r2SCAN+rVV10 run on B0.133Bi1.867Te3 (R-3m), random alloy (remark: The cell didn't keep the structure that is given, since its atoms moved up to 1.2 Å from their sites, so its values are those of a distorted form) finished: cell volume per atom = 35 A^3/atom
DFT (r2SCAN) run on YTaO4 (yttrium tantalum oxide) (P2_1/c), (001) facet, terminated by O over O and YTa finished: energy of occupied surface states above the valence band maximum = 0.18 eV, tensile surface stress τ averaged over in-plane directions = 0.7 N/m
DD-RSH-CAM run on Si2(CN2)N2 (Aea2), W interstitial finished: spectral width of the emission at room temperature (e⁻ capture, initial q = +1) = 0.74 eV
r2SCAN with HSE06 band edges run on Lu2ZrO5 (Cmcm), F on O's site, site 8f at 0 0.05 0.62 finished: no. of unpaired electrons for defect charge +1 = 0.00, no. of unpaired electrons for defect charge 0 = 1, no. of unpaired electrons for defect charge -1 = 0.00
r2SCAN with HSE06 band edges run on YVO4 (yttrium vanadium oxide) (Cmcm), Mg at the Y position finished: no. of unpaired electrons for defect charge +1 = 0.00, no. of unpaired electrons for defect charge 0 = 1, no. of unpaired electrons for defect charge -1 = 0.00
DFT (r2SCAN) run on CaAuAs (calcium gold arsenide) (P6_3/mmc), (10-12) facet, terminated by AuAs over 2 Ca finished: surface energy = 0.7 J m⁻²
r2SCAN with HSE06 band edges run on FePS (P2_1/c), vacancy on the P sublattice (remark: further charges may be stable) finished: emission FWHM at room temperature for hole capture in charge state -1 = 0.21 eV
r2SCAN+rVV10 run on (10-1) Sb4As2Se3 surface (C2/m), terminated by a half layer of Se over Se and Sb finished: tensile surface stress τ averaged over in-plane directions = 0.5 N/m
r2SCAN+rVV10 with HSE06 band edges run on I-Cu2WS4, W on the S site, in the growth that favours it most (remark: further charges may be stable) finished: formation energy for EF in the middle of the band gap = 7.57 eV
PBE0 run on cubic Y2O3, N at the O position complexed with a vacancy on the O sublattice (remark: N_O–v_O(+6) has rearranged away from the named sites; N_O–v_O(+6) may not be converged; N_O–v_O(+5) may not be converged) finished: (+5/+6) thermodynamic transition level above the valence band edge = 0.73 eV
hybrid DFT (HSE06) run on Mg3V2O8 (magnesium vanadium oxide) (R-3m), Mo at the vanadium position finished: (0/+1) thermodynamic transition level above the valence band edge = 3.85 eV, (0/+1) thermodynamic transition level below the conduction band edge = 1.12 eV
DFT (r2SCAN) run on (11-2) α-BaSn(PO4)2 surface, terminated by O over O and 2 O finished: energy of occupied surface states above the valence band maximum = 0.66 eV, unoccupied surface-state depth (Ec − Ess) = 0.46 eV, tensile surface stress τ averaged over in-plane directions = 1.3 N/m
r2SCAN with HSE06 band edges run on orthorhombic-I HfO2, Hf self-interstitial, in the growth that favours it most (remark: further charges may be stable) finished: formation energy E_f of the defect with charge +5 for a Fermi level at the top of the valence band = -9.66 eV, formation energy E_f of the defect with charge +4 for a Fermi level at the top of the valence band = -9.27 eV, formation energy E_f of the defect with charge +3 for a Fermi level at the top of the valence band = -5.64 eV, formation energy E_f of the defect with charge +2 for a Fermi level at the top of the valence band = -1.52 eV, formation energy E_f of the defect with charge +1 for a Fermi level at the top of the valence band = 2.45 eV, formation energy E_f of the defect with charge 0 for a Fermi level at the top of the valence band = 6.82 eV
hybrid DFT (HSE06) run on CoPtF6 (cobalt platinum fluoride) (R-3), (01-12) facet, terminated by F over 2 F, from the bulk band edges finished: ionization potential = 9.2 eV
DFT (r2SCAN) run on La-Pd-Ga compound LaPd2Ga2 (P4/nmm), (001) facet, terminated by Ga over 2 Pd finished: E_vac − EF = 4.5 eV
r2SCAN with HSE06 band edges run on Ba3NF3 (P2_1/m), S at the F position, site 2e at 0.65 0.25 0.61 (remark: further charges may be stable) finished: (-1/0) thermodynamic transition level above the valence band edge = 0.73 eV, (-1/0) thermodynamic transition level below the conduction band edge = 1.54 eV
r2SCAN with HSE06 band edges run on Tb3ONSe2 (C2/m), N vacancy (remark: further charges may be stable) finished: ZPL for capture of a valence-band hole (initial charge state +1) = 1.76 eV, reorganization energy for hole capture by the q = +1 defect = 0.37 eV, average phonon energy ⟨ħω⟩ for hole trapping at a defect of charge +1 = 31 meV, lower bound on the Huang–Rhys factor S for hole capture in charge state +1 = 12.3, classical energy barrier for hole capture by multiphonon emission at charge +1 = 1.29 eV, emission maximum assuming radiative hole capture by a center of charge +1 = 1.39 eV
DFT (r2SCAN) run on hexagonal ZrO (P-62m), neutral vacancy on the O sublattice, O-rich finished: ΔEf without atomic relaxation = 5.87 eV, change in total magnetization = 0.0 μB
RPA+ on HSE06's orbitals run on C, Ga migration by the vacancy mechanism, diamond-cubic, on C's site, paired with a vacancy of C, charge -2, unpaired electrons: 1 (remark: r2SCAN's barrier changed by -0.39 eV from the smaller supercell to the larger, so it may not be converged in the cell's size; r2SCAN's value in the smaller cell, where this and the later corrections are taken, differs from the larger cell's by 0.33 eV; The program warned of lost_moment; this method missed its lab check) finished: ΔEm for three-dimensional migration = 8.61 eV
hybrid DFT (HSE06) run on wadsleyite (Mg2SiO4) (Imma), interstitial H finished: (-1/+1) thermodynamic transition level above the valence band edge = 4.65 eV, (-1/+1) thermodynamic transition level below the conduction band edge = 1.98 eV
r2SCAN+rVV10 with HSE06 band edges run on Ga2Te3 (Cc), Si on Ga's site, site 4a at 0.03 0.25 0.5 (remark: further charges may be stable) finished: ZPL for capture of a valence-band hole (initial charge state -1) = 0.91 eV, reorganization energy for hole capture by the q = -1 defect = 0.67 eV
hybrid DFT (HSE06) run on sapphire (Al2O3), C at the Al position complexed with Mg at the Al position (remark: C_Al–Mg_Al(-6) can rearrange into a lower defect; C_Al–Mg_Al(-6) has rearranged away from the named sites; the host may rearrange around C_Al–Mg_Al(-6); some electrons of C_Al–Mg_Al(-6) may be the host's own; C_Al–Mg_Al(-6) may not be converged) finished: total magnetisation (charge state -6) = 0 μB
r2SCAN with HSE06 band edges run on MgBe2S3 (Cc), Mg on Be's site, site 4a at 0.5 0.24 0.99 finished: (0/+1) thermodynamic transition level above the valence band edge = 0.07 eV, (0/+1) thermodynamic transition level below the conduction band edge = 4.04 eV
hybrid DFT (HSE06) run on Ag2InAlO4 (P-3m1), Sn on In's site finished: (0/+1) thermodynamic transition level above the valence band edge = 1.99 eV, (0/+1) thermodynamic transition level below the conduction band edge = 0.06 eV